{"formula": "cubic vanadium oxide V₁₃O₁₆", "sg": "I4̄3m", "xc": "DFT (r2SCAN)", "modulus of rigidity [GPa]": 78, "E [GPa]": 205}
{"formula": "monoclinic lanthanum bismuth palladium selenide La₁₂Bi₃PdSe₈", "sg": "C2/m", "xc": "r²SCAN+rVV10", "modulus of rigidity [GPa]": 33, "E [GPa]": 86}